Calculated properties

compound	space group	method	modulus of rigidity [GPa]	Young's modulus E [GPa]
Ta5ReSi2	P-4m2	r2SCAN meta-GGA	130	329
Cu₃RhCa₂	R-3m	r2SCAN meta-GGA	36	96
Ge₉Se₁₆F₄	I-4	r2SCAN+rVV10	11	27
K₆SeS₂	Immm	r2SCAN meta-GGA	9	24
Li3TaTe4	P-43m	r2SCAN+rVV10	4	11
AlNb₃Zr₂GeSi₂	P2₁	r2SCAN meta-GGA	111	271
LaCuOSe	P4/nmm	r2SCAN meta-GGA	33	88
TcGa₇Si₈O₂₈	P1	r2SCAN meta-GGA	65	166
Ba₁₁Sb₄Te₅	Cc	r2SCAN+rVV10	18	44
Ir3PdSi2	P-4m2	r2SCAN meta-GGA	78	211
Hf₇MgO₆N₆	Pa-3	r2SCAN meta-GGA	102	265
PtCo₃N	Pm-3m	r2SCAN meta-GGA	98	257
Ga₄Zn₂Ir₂Co₃	P-3m1	DFT (PBEsol)	47	129
HgF₂	P-3m1	r2SCAN+D4	10	27
HfNiSi	Pnma	r2SCAN meta-GGA	115	286
Sn₃Co₈Mn₃BaAs₂	P4/mmm	r2SCAN meta-GGA	61	154
Ni₃CuO₅	Cm	r2SCAN meta-GGA	44	113
InTe	R3m	r2SCAN+rVV10	14	34
Hg₃Ra₅Sb	Cmmm	r2SCAN+D4	12	31
Pt₃Th	Pm-3m	r2SCAN meta-GGA	43	119
W3Zn5Al10	P321	r2SCAN+rVV10	49	131
TiTe₄	P4/mcc	r2SCAN meta-GGA	22	54
WVO₅	C2/m	r2SCAN+U+rVV10	57	151
PtSbAs	Pnma	r2SCAN meta-GGA	47	122
PtRb₂I₆	Fm-3m	r2SCAN meta-GGA	6	15
PbCs₂Se₂	P2₁/c	r2SCAN+rVV10	4	10
Cu₈Bi₂₃GdO₄₈	C2	r2SCAN+U	29	73
NaLaS2	C2/m	r2SCAN meta-GGA	26	66
Th4C3N	R-3m	r2SCAN meta-GGA	79	201
tetragonal Cu₃YBa₂O₆	-	r2SCAN meta-GGA	47	124
ZnBi₂O₄	P2₁/c	r2SCAN+rVV10	24	63
Zn₆PdRu	Fm-3m	r2SCAN meta-GGA	53	142